First-principles data

| crystal | space group | system | theory | remark | limiting margin for splitting neutral water by HSE06 at the most stable face [eV] |
|---|---|---|---|---|---|
| Ca1 O9 Sr2 Ti3 | P4/mmm | (110) facet | band alignment (HSE06, as a correction to r²SCAN+rVV10) | the crystal distorts in a learned potential | 0.22 |
| elpasolite Cs2NaScF6 | Fm-3m | (111) surface | band alignment (HSE06, as a correction to r²SCAN+rVV10) | about 1.0 eV more on a face of like energy | 2.73 |